First-principles data

BeMgC (space group F-43m, cubic) by SG4 → average electron effective mass 0.28 m_0
ZnAs2F12 (space group P-1, triclinic), atomically thin sheet, 1-layer by LDA → average electron effective mass 0.80 m_0
ordered Ga0.75Al0.25As0.75Sb0.25 (space group R3m, rhombohedral) by mBEEF (remark: doubtful: the gap is so narrow that the bands may be inverted) → average electron effective mass 0.05 m_0
ordered Cd0.5Hg0.25Zn0.25S (space group I-42m, tetragonal) by PBEsol → average electron effective mass 0.09 m_0
ordered Mg0.25Hg0.5Zn0.25Se (space group I-42m, tetragonal) by SCAN+rVV10 → average electron effective mass 0.07 m_0
ordered HfS1.5Se0.5 (space group P21/m, monoclinic) by MGGAC (remark: doubtful) → average electron effective mass 0.61 m_0
ordered NaCl0.8Br0.2 (space group C2/m, monoclinic) by TASK → average electron effective mass 0.44 m_0
ordered BiOBr0.5I0.5 (space group P4mm, tetragonal), atomically thin sheet, 1-layer by PBEsol+D3(BJ) → average electron effective mass 0.21 m_0
Mo2PbCa3O10 (space group Pmm2, orthorhombic) by r2SCAN+rVV10 (remark: doubtful) → average electron effective mass 1.91 m_0
ordered NaSe0.25S0.75 (space group P3m1, trigonal) by HSE06 → average electron effective mass 0.49 m_0
CaSiO3 (space group Cmcm, orthorhombic) by r²SCAN → average electron effective mass 0.72 m_0
ordered NaSbSe1.5S0.5 (space group Pm, monoclinic) by r²SCAN → average electron effective mass 0.21 m_0
ordered Si0.25Ge0.75O2 (space group P21212, orthorhombic) by r²SCAN → average electron effective mass 0.48 m_0
Rb2IBrF2 (space group Cmcm, orthorhombic) by PBEsol → average electron effective mass 0.81 m_0
CdCl2 (space group R-3m), sheet, 5 layers by PBEsol+D3(BJ) → average electron effective mass 0.62 m_0
Cs2GeSeTe (space group P21/m, monoclinic) by PBEsol → average electron effective mass 0.30 m_0